First-principles data

ZrMnS₃ (001) surface (#11), 14.4 Å thick by optB86b-vdW => magnetic moment per atom 0.98 μB/atom
GaScN₂ (010) surface (#12), 7.7 Å thick by r2SCAN meta-GGA (remark: doubtful: the cell's symmetry or starting geometry may have kept it from a lower structure) => conduction band minimum below the vacuum level 3.56 eV
AlYCO (11-20) surface (#186), 6.9 Å thick by r2SCAN+D3(BJ) => conduction band minimum below the vacuum level 1.67 eV
Nb₄Ta₃CN₆ (#156), As substitutional on N (As_N) (site 1 of 6), 16.7% As doping by WC => density of electronic states g(E) within roughly 0.4 eV on either side of the Fermi level 0.298 states/eV per atom
Al₂InAs₃ (#1), P substitutional on As (P_As) (site 6 of 6), 1 out of 12 by HSE06 hybrid DFT => theoretical largest eigenvalue gap in the neighborhood of the Fermi level 1.907 eV, theoretical E_LUMO − E_HOMO 1.907 eV
Ga₂GeTe (110) surface (#122), 16.8 Å thick by vdW-DF2 => conduction band minimum below the vacuum level 4.44 eV
InAg₂BS₄ (100) surface (#82), 13.9 Å thick by r2SCAN meta-GGA => ionization potential (IP) 5.23 eV
Al₄PtRh₃ (#123), neutral Pt vacancy (V_Pt), 32 atoms per supercell, pure elements as reference by HSE06 hybrid DFT (remark: doubtful: it includes the strain energy of another functional's geometry) => defect formation enthalpy ΔHf 1.88 eV
In₂Sc₃YN₆ (#38), neutral N vacancy (V_N) (next to 1 In and 5 Sc), 24 atoms per supercell, pure elements as reference by PET-OMat-S+D3(BJ) (machine-learned potential) => defect formation enthalpy ΔHf 3.32 eV
SnSSe (R3m), neutral Se vacancy (site 1 of 2), 24-atom cell, from the pure elements by SevenNet-0 (machine-learned potential) (remark: doubtful) => defect formation enthalpy ΔHf 0.65 eV
AlCsTe₂ (100) surface (#140), 9.0 Å thick by LAK => ionization potential (IP) 5.47 eV
CdZnGe₂As₄ (#1) by CAM-B3LYP => theoretical bandgap energy 2.95 eV